Calculated properties

HSbTe3 [R-3], on the lattice of HAsTe3 by PBEsol → mean density of states in a window of roughly ±0.2 eV centred on EF 0.425 states/eV per atom
rock-salt VC [Fm-3m, #225], -0.8% biaxial strain in the (001) plane by LDA → mean density of states in a window of roughly ±0.2 eV centred on EF 0.542 states/eV per atom, mean carrier speed at the Fermi energy 4.793 10⁵ m/s
ZrMoS4 [P-6m2, #187] by LDA (VWN) (remark: doubtful) → mean density of states in a window of roughly ±0.2 eV centred on EF 0.195 states/eV per atom
HfTiC [R3m] by LDA → mean density of states in a window of roughly ±0.2 eV centred on EF 0.571 states/eV per atom, mean carrier speed at the Fermi energy 3.254 10⁵ m/s
Ga3NPAs [P3m1, #156], +2.4% biaxial strain in the (11-20) plane, other dimensions held by PBE → mean density of states in a window of roughly ±0.2 eV centred on EF 0.093 states/eV per atom, E_strain 11.84 meV per atom, direction-averaged in-plane stress σip (positive for tension) 4.015 GPa
ZrPt2Se6 [P-3m1, #164], +2% uniaxial strain along [1-100] by PBE+D3(BJ) → mean density of states in a window of roughly ±0.2 eV centred on EF 0.152 states/eV per atom, E_strain 3.178 meV per atom, σ (uniaxial, tension positive) 2.401 GPa
TlSrWNbO6 [F-43m], on the lattice of KSrWNbO6 by r²SCAN → mean density of states in a window of roughly ±0.2 eV centred on EF 0.240 states/eV per atom
GaBNSb [P-6m2, #187], at 1 GPa by PBE+D3(BJ) (remark: doubtful) → mean density of states in a window of roughly ±0.2 eV centred on EF 0.065 states/eV per atom
Ga3AsSb2 [P3m1, #156], on the lattice of In3AsSb2 by LDA (remark: doubtful) → mean density of states in a window of roughly ±0.2 eV centred on EF 0.083 states/eV per atom
Sr2N [R-3m, #166] by PBE+D3(BJ) → mean density of states in a window of roughly ±0.2 eV centred on EF 0.338 states/eV per atom, mean carrier speed at the Fermi energy 4.472 10⁵ m/s
MnP-type NiGe, -2.25% uniaxial strain along [100], other dimensions held by PBEsol → mean density of states in a window of roughly ±0.2 eV centred on EF 0.297 states/eV per atom, E_strain 5.704 meV per atom, σ (uniaxial, tension positive) -6.058 GPa
SnSi4C2Ge3 [Cm, #8], +2% uniaxial strain along [001] by PBE → mean density of states in a window of roughly ±0.2 eV centred on EF 0.130 states/eV per atom, E_strain 4.279 meV per atom, σ (uniaxial, tension positive) 3.981 GPa
cubic perovskite SrNbO3 [Pm-3m], -1.5% biaxial strain in the (001) plane by PBEsol → mean density of states in a window of roughly ±0.2 eV centred on EF 0.228 states/eV per atom, E_strain 7.585 meV per atom, direction-averaged in-plane stress σip (positive for tension) -6.542 GPa
GeSi2C2 [R3m] by LDA → mean density of states in a window of roughly ±0.2 eV centred on EF 0.213 states/eV per atom
Be2Ge [Fm-3m, #225], +2.25% biaxial strain in the (110) plane, other dimensions held by LDA (VWN) → mean density of states in a window of roughly ±0.2 eV centred on EF 0.087 states/eV per atom
Al6SiGe [P-6m2], +3% uniaxial strain along [1-100] by LAK (remark: doubtful: the k-mesh, or the interpolation on it, may be too coarse) → mean density of states in a window of roughly ±0.2 eV centred on EF 0.415 states/eV per atom
AgInBi2 [P-6m2, #187] by LDA (remark: doubtful) → mean density of states in a window of roughly ±0.2 eV centred on EF 0.565 states/eV per atom
Cu3In3N2Bi2 [P4mm, #99] by r²SCAN → mean density of states in a window of roughly ±0.2 eV centred on EF 0.404 states/eV per atom
MgPb [P4/mmm, #123], +3.6% biaxial strain in the (001) plane, other dimensions held by r²SCAN+D3(BJ) (remark: doubtful: it relaxed to a cell whose proportions differ from the given one's by over 8%) → mean density of states in a window of roughly ±0.2 eV centred on EF 0.417 states/eV per atom, mean carrier speed at the Fermi energy 12.79 10⁵ m/s, E_strain 19.36 meV per atom, direction-averaged in-plane stress σip (positive for tension) 3.169 GPa
WReS4 [P-6m2], at 6 GPa by r²SCAN+rVV10 → mean density of states in a window of roughly ±0.2 eV centred on EF 0.548 states/eV per atom
Mn2SeTe [P-6m2, #187] by AM05 (remark: doubtful) → mean density of states in a window of roughly ±0.2 eV centred on EF 0.228 states/eV per atom
rock-salt YAs [Fm-3m, #225], -2.25% uniaxial strain along [001] by rSCAN → mean density of states in a window of roughly ±0.2 eV centred on EF 0.084 states/eV per atom, E_strain 7.772 meV per atom, σ (uniaxial, tension positive) -4.669 GPa
Co2PdNi [Cmmm] by PW91 → mean density of states in a window of roughly ±0.2 eV centred on EF 1.086 states/eV per atom, mean carrier speed at the Fermi energy 3.215 10⁵ m/s, near-EF spin polarization -74.21 %, highest spin magnetic moment among all atomic sites 1.797 μB
GeSi3C3Sn [P3m1, #156], +2.4% biaxial strain in the (11-20) plane, other dimensions held by PBE → mean density of states in a window of roughly ±0.2 eV centred on EF 0.153 states/eV per atom, direction-averaged in-plane stress σip (positive for tension) 7.357 GPa
ε-Ag3Sn, +1.6% uniaxial strain along [001] by PBEsol → mean density of states in a window of roughly ±0.2 eV centred on EF 0.298 states/eV per atom
Ta3W4Ag [Pm, #6] by PBE → mean density of states in a window of roughly ±0.2 eV centred on EF 0.718 states/eV per atom
Cd5SeTe4 [I4/mmm, #139], +1% uniaxial strain along [110] by LDA → mean density of states in a window of roughly ±0.2 eV centred on EF 0.446 states/eV per atom
C15 TaCo2 [Fd-3m], +3.6% uniaxial strain along [001], other dimensions held by PBE → mean density of states in a window of roughly ±0.2 eV centred on EF 1.459 states/eV per atom, near-EF spin polarization -28.69 %, highest spin magnetic moment among all atomic sites 0.436 μB, E_strain 17.93 meV per atom, σ (uniaxial, tension positive) 12.17 GPa
HfWSbP [Imm2, #44], +1.2% biaxial strain in the (001) plane by PBEsol → mean density of states in a window of roughly ±0.2 eV centred on EF 0.163 states/eV per atom
CuGaS2 [P3m1, #156], +2% biaxial strain in the (0001) plane, other dimensions held by PBE → mean density of states in a window of roughly ±0.2 eV centred on EF 0.143 states/eV per atom
SnSbF [P-6m2] by PBE → mean density of states in a window of roughly ±0.2 eV centred on EF 0.446 states/eV per atom
GeSi6C [Pm, #6], +3% biaxial strain in the (010) plane, other dimensions held by PBEsol (remark: doubtful) → mean density of states in a window of roughly ±0.2 eV centred on EF 0.110 states/eV per atom